Computed values

Q: What does DD-RSH-CAM give for chalcopyrite ZnSiN2 (+2.4% biaxial strain in the (001) plane, other dimensions held)?
A: The calculated E_gap is 4.94 eV.

Q: What does PBEsol give for Mg2CdS3 (Cc) (on the lattice of Mg2ZnS3)?
A: The calculated E_gap is 2.74 eV.

Task: estimate the r2SCAN result for TiNbNi2Zn2 (P-3m1) (at 20 GPa).
Answer: calculated E_gap 0.00 eV

Task: estimate the HSE06 result for SrSnV2O8 (P-3m1) (-4.5% biaxial strain in the (11-20) plane, other dimensions held).
Answer: calculated E_gap 5.01 eV

Task: estimate the r2SCAN result for wurtzite CdSe (P63mc) (at 4 GPa).
Answer: calculated E_gap 1.24 eV
In the lab, CdSe (P63mc) at ambient pressure shows a band gap of 1.8 eV (0 K).

Q: What does HSE06 give for MgAuAs (P6_3mc)?
A: The calculated E_gap is 0.00 eV.

Q: What does HSE06 give for Mg3STe2 (P-3m1)?
A: The calculated E_gap is 1.12 eV.

Q: What does r²SCAN+SOC give for MoSnO4 (P2_13) (+3% biaxial strain in the (001) plane)?
A: The calculated E_gap is 3.23 eV.